First-principles data

crystal & space group & case & measured & method & remark & result \\
\hline
Bi3AsTe3 & P21/m & (010) surface, 8.6 Å film & - & PBEsol & - & average distance from each atom to its closest neighbor 2.851 Å; film thickness (nucleus to nucleus) 7.248 Å; minimum interatomic distance 2.752 Å \\
ordered SiTe0.25S1.75 & P1 & - & - & rev-vdW-DF2 & doubtful: the cell and its end members may not have kept one structure & mixing energy relative to SiS2 and SiTe2 in the Ibam structure 15.50 meV per atom \\
La2MoO6 & I41/acd & P incorporated on the O sublattice (P_O) (4-fold site), 1 out of 24 & - & PBEsol & doubtful & net spin magnetisation per cell 0.232 Bohr magnetons; largest local spin magnetic moment μ_spin 0.032 Bohr magnetons \\
BaSnO3(11-20) surface & R-3 & 5.7 Å thin film & bulk BaSnO3 (cubic perovskite, Pm-3m): band gap 3.0 eV (indirect, approximate) & AM05 & - & theoretical band gap 2.5 eV \\
Ag3PTe4(100) surface & Pmn21 & 8.7 Å thin film & - & HISS & - & theoretical band gap 1.8 eV \\
La4MnOSe6 & P63mc & Sb incorporated on the Se sublattice (Sb_Se) (5-fold site), 1 out of 12 & - & PBEsol & - & net spin magnetisation per cell 9.002 Bohr magnetons; largest local spin magnetic moment μ_spin 4.077 Bohr magnetons \\
MgNi4Ga3 & R-3m & - & - & SevenNet-l3i5 (machine-learned potential) & - & V/N 13 A^3/atom \\
SrAcFeO4 & I4mm & Co incorporated on the Fe sublattice (Co_Fe), 1 out of 5 & - & HSE12s & - & net spin magnetisation per cell 20 Bohr magnetons; largest local spin magnetic moment μ_spin 4.214 Bohr magnetons \\
Ge2SeTe & R3m & - & - & vdW-DF3-opt2 & - & hole effective mass (harmonic mean over directions) 0.258 mₑ \\
Mg3SSe2 & Cc & - & - & N12-SX & - & average electron effective mass 0.24 mₑ \\
MoRu4Al3 & I4/mmm & Ir substituting for Ru, 1 in 16 & - & LDA & doubtful & DOS near EF (about ±0.4 eV) 0.431 states/eV per atom \\
Nb2Co & - & (101) film, about 10 Å thick, with Fe for the outermost Co & - & LDA & - & theoretical band gap 0.0 eV \\
SrLaAuIn & F-43m & - & - & HSE06 & - & DOS near EF (about ±0.4 eV) 0.554 states/eV per atom \\
MnPt4Pd3 & I4/mmm & neutral O interstitial (O_i), 32 atoms/cell & - & r2SCAN & - & DOS near EF (about ±0.4 eV) 0.933 states/eV per atom; degree of spin polarisation around EF 3.30 %; net spin magnetisation per cell 22.05 Bohr magnetons; largest local spin magnetic moment μ_spin 4.168 Bohr magnetons \\
Hf2Ti2N3(001) surface & C2/m & 15.2 Å thin film & - & r2SCAN & - & vacuum work function 3.5 eV \\
Ba3CaIr2O9 & P-3m1 & neutral Ba vacancy (site 2 of 2), 30-atom cell & - & BEEF-vdW & - & DOS near EF (about ±0.4 eV) 0.657 states/eV per atom; degree of spin polarisation around EF 0.89 %; net spin magnetisation per cell 2.2 Bohr magnetons; largest local spin magnetic moment μ_spin 0.997 Bohr magnetons \\